We ran transition-state theory on r2SCAN+rVV10 on a single Mn adatom on Ag(100) (remark: this method missed its lab check on barriers; the prefactor is assumed, and may be tenfold off) and found that its Γex per path for adatom exchange with a surface atom at 25 °C is 290 s⁻¹, its Γex per path for adatom exchange with a surface atom at 100 °C is 30000 s⁻¹, its Γex per path for adatom exchange with a surface atom at 250 °C is 6.1e+06 s⁻¹ and its Γex per path for adatom exchange with a surface atom at 400 °C is 1.2e+08 s⁻¹.

When an isolated Nb adatom on Rh(100) is calculated with transition-state theory on r2SCAN+rVV10 (remark: this method missed its lab check on barriers; the adatom is metastable, as it's lower once it enters or rearranges the surface; the program warned about an electronic state; the prefactor is assumed, and may be tenfold off), the Γex per path for adatom exchange with a surface atom at 25 °C is 4.7e-08 s⁻¹, the Γex per path for adatom exchange with a surface atom at 100 °C is 0.00042 s⁻¹, the Γex per path for adatom exchange with a surface atom at 250 °C is 14 s⁻¹ and the Γex per path for adatom exchange with a surface atom at 400 °C is 4300 s⁻¹.

We ran transition-state theory on RPBE with r2SCAN+rVV10's prefactor on a single Cu adatom on Ta(110) with Si in a quarter of its top layer (remark: not checked against measurements; probably depends on the cell's size; the added element's arrangement is assumed; the prefactor is assumed, and may be tenfold off) and found that its Γex per path for adatom exchange with a surface atom at 25 °C is 7200 s⁻¹, its Γex per path for adatom exchange with a surface atom at 100 °C is 410000 s⁻¹, its Γex per path for adatom exchange with a surface atom at 250 °C is 4.1e+07 s⁻¹ and its Γex per path for adatom exchange with a surface atom at 400 °C is 5.3e+08 s⁻¹.

We ran transition-state theory on PBEsol with r2SCAN+rVV10's prefactor on a single Os adatom on Au(111) (remark: the same calculation in r2SCAN+rVV10 missed its lab check on barriers; the prefactor is assumed, and may be tenfold off) and found that its Γex per path for adatom exchange with a surface atom at 25 °C is 43 s⁻¹, its Γex per path for adatom exchange with a surface atom at 100 °C is 6000 s⁻¹, its Γex per path for adatom exchange with a surface atom at 250 °C is 1.7e+06 s⁻¹ and its Γex per path for adatom exchange with a surface atom at 400 °C is 3.9e+07 s⁻¹.

When a single Co adatom on Bi-substituted Cu(100) (Bi in 1/4 of the top layer) is calculated with transition-state theory on PBEsol with r2SCAN+rVV10's prefactor (remark: not checked against measurements; the adatom is metastable, as it's lower once it enters or rearranges the surface; the added element's arrangement is assumed; the prefactor is assumed, and may be tenfold off), the Γex per path for adatom exchange with a surface atom at 25 °C is 3.3e+10 s⁻¹ and the Γex per path for adatom exchange with a surface atom at 100 °C is 8.3e+10 s⁻¹.

When an isolated V adatom on Ir(100) is calculated with transition-state theory on RPBE with r2SCAN+rVV10's prefactor (remark: the same calculation in r2SCAN+rVV10 missed its lab check on barriers; the prefactor is assumed, and may be tenfold off), the Γex per path for adatom exchange with a surface atom at 25 °C is 4.9e-06 s⁻¹, the Γex per path for adatom exchange with a surface atom at 100 °C is 0.021 s⁻¹, the Γex per path for adatom exchange with a surface atom at 250 °C is 290 s⁻¹ and the Γex per path for adatom exchange with a surface atom at 400 °C is 56000 s⁻¹.

We ran transition-state theory on RPBE on a Pt monomer on a pseudomorphic Cu monolayer supported on Pt(111) (remark: not checked against measurements; the added element's arrangement is assumed; the prefactor is assumed, and may be tenfold off) and found that its Γex per path for adatom exchange with a surface atom at 25 °C is 10000 s⁻¹, its Γex per path for adatom exchange with a surface atom at 100 °C is 760000 s⁻¹, its Γex per path for adatom exchange with a surface atom at 250 °C is 1.1e+08 s⁻¹ and its Γex per path for adatom exchange with a surface atom at 400 °C is 1.8e+09 s⁻¹.

We ran transition-state theory on RPBE with PBEsol's prefactor on a single Co adatom on Pb-substituted Ru(0001) (Pb in 1/4 of the top layer) (remark: not checked against measurements; the adatom is metastable, as it's lower once it enters or rearranges the surface; the added element's arrangement is assumed; the prefactor is assumed, and may be tenfold off) and found that its Γex per path for adatom exchange with a surface atom at 25 °C is 0.00021 s⁻¹, its Γex per path for adatom exchange with a surface atom at 100 °C is 0.45 s⁻¹, its Γex per path for adatom exchange with a surface atom at 250 °C is 2800 s⁻¹ and its Γex per path for adatom exchange with a surface atom at 400 °C is 350000 s⁻¹.

When a single Co adatom on Mo(211) is calculated with transition-state theory on PBEsol with r2SCAN+rVV10's prefactor (remark: the same calculation in r2SCAN+rVV10 missed its lab check on barriers; functionals disagree on its spin; the prefactor is assumed, and may be tenfold off), the Γex per path for adatom exchange with a surface atom at 25 °C is 5.5e-12 s⁻¹, the Γex per path for adatom exchange with a surface atom at 100 °C is 3e-07 s⁻¹, the Γex per path for adatom exchange with a surface atom at 250 °C is 0.078 s⁻¹ and the Γex per path for adatom exchange with a surface atom at 400 °C is 78 s⁻¹.